a-InGaZnO (In:Ga:Zn = 3:2:1), nearest metal to an H on metal at an O vacancy holding one H (charge -1; with two electrons trapped on metals) by HSE06 ΔSCF on r²SCAN geometries (remark: not checked against measurements; a learned potential made the glass; without the cell's charged background, about 0.2 eV higher per unit of positive charge; most sites may ionize in a larger cell; some sites include a lasting rearrangement of the glass; most sites are probably less stable than at charge +1) → core-level In 3d binding-energy shift (relative to its element's mean in the defect-free film, mean over 4 sites where that is In) 0.00 eV, core-level In 3d binding-energy shift (relative to its element's mean in the defect-free film, lowest of 4 sites where that is In) -0.29 eV, core-level In 3d binding-energy shift (relative to its element's mean in the defect-free film, highest of 4 sites where that is In) 0.55 eV
α-quartz silica, Si-site Zr, charge -1, spin 1/2, about C2 symmetry, nucleus: Si with 4 O at 1.60 to 1.62 Å, 4.96 Å from the atom with the most spin, mean of 2 alike by r²SCAN on HSE06 geometries (remark: a lower, rearranged state exists; the isotropic part lacks core polarization) → isotropic ²⁹Si hyperfine coupling a -6.98 MHz, axial ²⁹Si hyperfine coupling b (A∥ = a + 2b) -0.24 MHz
Si(NH2)2F-NHSiH3 + H2SO4 reaction in water (Si–N bond breaking, silicon nitride cluster model), 3 extra explicit H2O, [preassociated etchant] = 1 M, associative alternative to the lowest-energy path found by LC-ωPBE-D3(BJ)/SMD//B3LYP-D4 (remark: this method missed its lab check; ωB97M-V's Si-N barriers are far below those from measured etch rates) → Gibbs energy barrier at 25 °C (largest rise from the reactants or any minimum reached first) 42.5 kJ/mol
clean α-Al2O3(0001) surface, ligand transfer O* + COCl2 → O-COCl* + Cl*, which hands Cl to a top Al atom (originally bonded to 3 O), 1.37 nm² slab cell by HSE06-D3(BJ)//r²SCAN+rVV10 (remark: not checked against measurements; the barrier may be largely the molecule's release from another site) → activation barrier (from the adsorbed state) 0.83 eV, transition-state energy (relative to the separated reactants) -0.21 eV, reverse barrier 2.23 eV
a-InGaZnO (In:Ga:Zn = 3:1:2), In atom (bonded to 6 O; 3.84 Å from the defect) at an O vacancy holding one H (charge -1; as H on metal; the missing O was bonded to 2 In and 2 Zn; nearest metals In at 1.3 Å, In at 1.7 Å, In at 2.8 Å, Zn at 3.8 Å and Ga at 3.8 Å) by r2SCAN meta-GGA (remark: such values missed their lab check, which had only other elements; a learned potential made the glass; metals trap two of the electrons, and in HSE06 such forms are almost never as stable as charge +1) → quadrupole coupling C_Q of ¹¹⁵In -161 MHz, field-gradient asymmetry η 0.23
layered hexagonal phase of AlN containing magnesium at 4.17% and vanadium at 2.08% of the cation sites, constrained to stay flat, zero pressure, one Al45Mg2VN48 SQS by r²SCAN+rVV10 → effective coordination number of N 4.7, mean bond length of N 1.948 Å
short-circuited Ru(0001)/Pca2_1-HfO2(111)/Ru(0001) heterostructure, 6-cation-layer monodomain film, sharp interfaces, hcp Ru electrodes strained to the film lattice, P referenced to cubic fluorite by RPBE on r²SCAN+rVV10 geometries (remark: not checked against measurements) → out-of-plane electric field in the film (negative if it opposes the polarization) 1.3 MV/cm
CH3CCH2* → CH3CCH* + H* on the Al-terminated Al3Ti(110) surface by optB88-vdW//rev-vdW-DF2 (remark: the same calculation in rev-vdW-DF2 missed its lab check) → activation barrier from the adsorbed reactant 0.51 eV
gas-phase dissociation Sn(OH)(dmap)⁻ (rearranged) → Sn(OH)⁻ + dmap, dmap: 1-dimethylamino-2-propoxo by ωB97M-V//ωB97X-D3(BJ) (remark: not checked against measurements; the ion is at best metastable; a dipole-bound anion wouldn't show in this basis) → dissociation energy at 0 K 3.37 eV
the gas-phase reaction SnF4 + H2S → SnF3(SH) + HF by transition-state theory on CCSD(T)//PBE0-D3(BJ) (remark: not checked against measurements; the barrier from the reactants' complex may be much higher) → log10 of the rate per molecule in s⁻¹ under 100 Pa of the co-reactant (200 °C) 0.6, log10 of the rate per molecule in s⁻¹ under 100 Pa of the co-reactant (300 °C) 1.1, log10 of the rate per molecule in s⁻¹ under 100 Pa of the co-reactant (400 °C) 1.4
*HCHO → *HCO + *H over Ru(0001) by rev-vdW-DF2 → C-H distance in the transition state (breaking bond) 1.52 Å, magnitude of the transition state's imaginary frequency (rigid slab) 674 cm-1, net Bader charge on the adsorbate in the transition state -0.57 e, zero-point correction to the forward barrier -0.15 eV
Re in the Mo Σ17 (530)[001] symmetric tilt GB (bcc), A = 0.87 nm² per solute by RPBE (remark: only its sign in r2SCAN was checked against measurements) → Rice-Wang change in the work of separation per solute atom (negative if embrittling) (solute at its most stable site on either fracture surface) 0.25 eV
Ga-Zn-O in the amorphous phase (Ga:Zn at. ratio 5:1), O atom (bonded to 2 Ga and 1 Zn; 2.57 Å from the defect) at an O vacancy holding one H (charge +1; as H on metal; the missing O was bonded to 3 Ga; nearest metals Ga at 1.7 Å, Ga at 1.8 Å, Ga at 2.2 Å, Ga at 3.5 Å and Ga at 3.5 Å) by HSE06 on r²SCAN geometries (remark: such values missed their lab check; a learned potential made the glass) → quadrupole coupling C_Q of ¹⁷O 4.24 MHz
cuprous oxide [Pn-3m, #224], interstitial Na atom, at the lowest point of the migration energy curve by r2SCAN meta-GGA (remark: not checked against measurements) → relaxation volume (charge +1, Fermi level at the valence band top) 0.1 Å³, relaxation volume (charge +1, Fermi level at the conduction band bottom) 3.0 Å³
3-layer WS2 with AbA BcB CaC stacking, stacking notation starts at the bottom, capitals mark anions by DFT-LDA (remark: not checked against measurements; the LDA lacks long-range dispersion) → interlayer binding energy (per interface) 12.13 meV/Å²
α-germanium, interstitial Cr atom, lowest-energy structure taken separately for each charge by HSE06 hybrid DFT → change in formation energy at a hydrostatic volume change of -1.5% (charge +1, Fermi level at the valence band top) 93 meV, change in formation energy at a hydrostatic volume change of +1.5% (charge +1, Fermi level at the valence band top) -89 meV, change in formation energy at -2% biaxial strain in the (001) plane (charge +1, Fermi level at the valence band top) 260 meV, change in formation energy at +2% biaxial strain in the (001) plane (charge +1, Fermi level at the valence band top) 21 meV, change in formation energy at -1% strain under uniaxial stress along [110] (charge +1, Fermi level at the valence band top) 106 meV, change in formation energy at +1% strain under uniaxial stress along [110] (charge +1, Fermi level at the valence band top) 4 meV
aqueous-phase attack of the HF2⁻ ion that cleaves the Si–N bond of SiH(OH)2-NHSiH3 (a cluster representing silicon nitride), associative attack at 1 molar etchant, with 3 more water molecules included explicitly by ωB97M-V/SMD//B3LYP-D4 (remark: this method missed its lab check; ωB97M-V's Si-N barriers are far below those from measured etch rates) → Gibbs energy barrier at 25 °C (largest rise from the reactants or any minimum reached first) 56.3 kJ/mol, log10 of the Eyring rate per bond in s⁻¹ (25 °C, 1 mol/L of etchant) 2.9, log10 of the second-order Eyring rate constant per bond in L mol⁻¹ s⁻¹ (25 °C, dilute limit) 2.9
gas-phase reaction AsH2(tBu) + H2O → AsH2(OH) + isobutane by transition-state theory on r²SCAN-D4//PBE0-D3(BJ) (remark: not checked against measurements; the barrier from the reactants' complex may be much higher) → log10 of the rate per molecule in s⁻¹ under 100 Pa of the co-reactant (200 °C) -24.0, log10 of the rate per molecule in s⁻¹ under 100 Pa of the co-reactant (300 °C) -19.4, log10 of the rate per molecule in s⁻¹ under 100 Pa of the co-reactant (400 °C) -16.1
underdense amorphous InGaZnO4 of density 4.75 g/cm³, Zn atom (bonded to 4 O; 3.88 Å from the defect) at interstitial H (charge +1; as a hydroxyl; nearest metals Ga at 2.4 Å, Ga at 2.6 Å, Zn at 2.7 Å, Zn at 2.9 Å and In at 3.2 Å) by r2SCAN meta-GGA (remark: such values missed their lab check; a learned potential made the glass) → quadrupole coupling C_Q of ⁶⁷Zn 14.9 MHz, field-gradient asymmetry η 0.45
single adsorbed cobalt atom on (111)-oriented copper strained 1.5% in biaxial tension by transition-state theory on PBEsol with r²SCAN+rVV10's prefactor (remark: not checked against measurements; only a scale, as the barrier is under 3 kT) → rate per path of hopping in the easiest direction (25 °C) 2.5e+11 s⁻¹, rate per path of hopping in the easiest direction (100 °C) 3.9e+11 s⁻¹, rate per path of hopping in the easiest direction (250 °C) 6.3e+11 s⁻¹, rate per path of hopping in the easiest direction (400 °C) 8.3e+11 s⁻¹
beta-silicon nitride, N self-interstitial, overall spin moment 1 μB when the defect charge is -2, 0 μB when it is -3, metastable arrangement when it is -2 by DD-r²SCAN + one-dimensional multiphonon theory with HSE06 coupling (remark: one charge is never the lowest (negative U); an unsure charge correction; from an extrapolated curve; other routes probably dominate; such values missed their lab check badly, and real capture can be far faster) → direct multiphonon capture cross-section at 300 K (hole capture at charge -3) 1.5e-19 cm²
hydrolysis of the Ge–Si bond in the SiGe cluster model Ge(SiH3)2F-SiH3 by H2O in aqueous solution, pure water, 3 explicit water molecules added, via the associative pathway by ωB97M-V/SMD//B3LYP-D4 (remark: this method missed its lab check; a structure keeps a stray imaginary mode) → electronic energy of the intermediate relative to the separated reactants (adduct) -25.5 kJ/mol
rock-salt ScN [Fm-3m] by r²SCAN+rVV10//rev-vdW-DF2 (remark: not checked against measurements; counts from a magnetic state of an element, which rev-vdW-DF2 finds nonmagnetic) → harmonic free energy of formation at 200 °C (from solid Sc and N2 gas at 1 bar) -2.022 eV/atom, harmonic free energy of formation at 300 °C (from solid Sc and N2 gas at 1 bar) -1.972 eV/atom, harmonic free energy of formation at 400 °C (from solid Sc and N2 gas at 1 bar) -1.923 eV/atom
Al(CH3CH(CH2)CH3)2Cl adsorbate on the (110) face of CoAl terminated by aluminum and cobalt by r²SCAN+rVV10//rev-vdW-DF2 (remark: the same calculation in rev-vdW-DF2 missed its lab check; some starts fell apart, so it may be short-lived; the slab's lower magnetic state isn't used) → adsorption energy (negative if bound) -2.32 eV, formation energy (against Al(s), CH4(g), HCl(g) and H2(g)) 2.30 eV